Compound, Space group, System, Theory, Remark, Result
[VOF4]2- (solvent: water), -, "distorted square pyramidal, doublet", B3LYP-D4/C-PCM with no outer waters, -, zero-point energy 27.1 kJ/mol; coordination number of V 5
Cu2MgLa, No. 194, r²SCAN geometry, r²SCAN with spin–orbit coupling, -, "product ρλ of resistivity and mean free path (constant mean free path, along a) 10.7 ×10⁻¹⁶ Ω m²; product ρλ of resistivity and mean free path (constant mean free path, along c) 24.2 ×10⁻¹⁶ Ω m²; product ρλ of resistivity and mean free path (constant mean free path, from the conductivity's mean over directions) 13.1 ×10⁻¹⁶ Ω m²"
"RuAl (CsCl prototype), Σ3 (111)[1-10] symmetric tilt grain boundary, Cl on Al site", -, "solute on the most highly compressed Al site, 0.62 nm² of boundary per solute atom", r²SCAN, not checked against measurements, segregation energy from a substitutional site in bulk RuAl (negative if bound) -1.01 eV
gas-phase dissociative electron attachment e⁻ + BMe2(iPr) → BMe(iPr) + CH3⁻, -, -, B2GP-PLYP-D3(BJ)//ωB97X-D3(BJ), not checked against measurements, thermochemical threshold energy at 0 K 4.37 eV
gas-phase dissociative electron attachment e⁻ + HfI(NMe2)3 → Hf(NMe2)3⁻ + I, -, -, B2GP-PLYP-D3(BJ)//ωB97X-D3(BJ), not checked against measurements, thermochemical threshold energy at 0 K 4.22 eV
CaSi (calcium monosilicide), No. 63, 0.2 at% Ca above stoichiometry, PBEsol + transition-state theory with r²SCAN vibrations, the same calculation in r2SCAN missed its lab check on diffusion in compounds; a lower path may exist, Arrhenius activation energy at 300 °C of the net-transport (not tracer) diffusivity of Ca (along a) 2.88 eV; log10 of the net-transport (not tracer) diffusivity of Ca in cm²/s at 100 °C (along a) -41.1; log10 of the net-transport (not tracer) diffusivity of Ca in cm²/s at 300 °C (along a) -27.5; log10 of the net-transport (not tracer) diffusivity of Ca in cm²/s at 400 °C (along a) -23.7
ZrSiO4 (zirconium silicate), No. 141, sodium interstitial, r²SCAN, -, "distance from the Na atom to its nearest neighbour, O (charge +1) 2.02 Å; distance from the Na atom to its nearest neighbour, O (charge 0) 2.03 Å"
the aqueous cleavage of the Si-F bond of Si(SiH3)3-F (a cluster model of silicon after a halogen's etch) by water (helped by NH3), -, "3 further explicit waters, etchant at 1 mol/L, associative path", ωB97M-V/C-PCM//B3LYP-D4, this method missed its lab check; the change with temperature is unreliable, "log10 of the Eyring rate per bond in s⁻¹ (80 °C, 1 mol/L of etchant) 5.7"
aqueous cleavage of the Si-N bond of Si(SiH3)(NH2)2-NHSiH3 (a cluster model of silicon-rich nitride) by water (helped by H3PO4), -, "1 M etchant, 3 more waters treated explicitly, associative channel", ωB97M-V/SMD//B3LYP-D4, "this method missed its lab check; probably overstates the barrier, as another protonated group would leave first; ωB97M-V's Si-N barriers are far below those from measured etch rates", "Gibbs energy barrier at 25 °C (largest rise from the reactants or any minimum reached first, even off the path) 62.1 kJ/mol; log10 of the Eyring rate per bond in s⁻¹ (25 °C, 1 mol/L of etchant) 1.9"
an isolated pair of neutral Sb and Xe atoms, -, "lowest electronic state found, the interaction energy over the bare nuclei's repulsion", scalar-relativistic r²SCAN, not checked against measurements, screening function (1.4 Å apart) 0.00255; screening function (1.5 Å apart) 0.00195; screening function (1.6 Å apart) 0.00148; screening function (1.8 Å apart) 0.000843; screening function (2 Å apart) 0.000475; screening function (2.2 Å apart) 0.000273
amorphous Al2O3 with 7.2 OH per nm², -, "Al atom (bonded to 3 C, and to O of the surface) of intact adsorbed AlEt3, coverage 0.90 per nm²", PBEsol ΔSCF on r²SCAN+rVV10 geometries, "its lab check passed, but had no case like this; one small patch, and a learned potential made the glass; the surface is metastable, as it has a lower form", core-level Al 2p3/2 binding-energy shift (relative to the substrate's own line) -2.16 eV
"e + GeH2Cl2 → Cl + GeH2Cl+ + 2e (dissociative ionization, gas phase)", -, -, PBE0-D3(BJ)//ωB97X-D3(BJ), not checked against measurements, thermochemical threshold energy at 0 K 12.05 eV
clean Si(001)-2x1 with its in-plane lattice constant changed by −3.0%, -, "reaction Al (adatom) + Si (top layer) → Al (top layer) + Si (adatom) (incorporation of an adatom), A = 2.22 nm² per surface cell", HSE06-D3(BJ)//r²SCAN+rVV10, not checked against measurements; includes a rearrangement of the surface, incorporation energy (negative if favourable) 0.00 eV
gas-phase reaction SiCl3(NH2) → SiCl3 + NH2, -, -, a collision-limit estimate on r²SCAN-D4//PBE0-D3(BJ), not checked against measurements, log10 of an upper bound on the high-pressure rate constant in s⁻¹ (200 °C) -29.0; log10 of an upper bound on the high-pressure rate constant in s⁻¹ (300 °C) -20.9; log10 of an upper bound on the high-pressure rate constant in s⁻¹ (400 °C) -15.1
HF2⁻-mediated Si–Ge bond scission in the SiGe model cluster SiH2(OH)-Ge(SiH3)3 in water, -, "1 M etchant, 3 more waters treated explicitly, associative channel", r²SCAN-D4/SMD//B3LYP-D4, "this method missed its lab check; in ωB97M-V/SMD it lies below a neighboring minimum, so is no barrier from that side; the vibrations don't confirm a saddle", "Gibbs energy of the second transition state relative to the separated reactants (Si-Ge breaks, 25 °C) 22.6 kJ/mol"
unsupported 8-cation-layer slab model of the (110) surface of cubic fluorite CeO2 (Fm-3m), -, adsorbate density 1 NH3/42 Å² on each face, r²SCAN+rVV10, not checked against measurements, "effective coordination number in cation layer 1 (counted from the surface, mean of both faces) 6.0; effective coordination number in cation layer 2 (counted from the surface, mean of both faces) 7.9; effective coordination number in cation layer 3 (counted from the surface, mean of both faces) 8.0; effective coordination number in cation layer 4 (counted from the surface, mean of both faces) 8.0"